r2SCAN gives orthorhombic MgB₂C₂ (space group No. 60) a ΔHf of -0.21 eV per atom.

r2SCAN+rVV10 predicts that cubic ordered Mg₀.₇₅Cd₀.₂₅Se (space group No. 215) has a ΔHf of -1.27 eV per atom.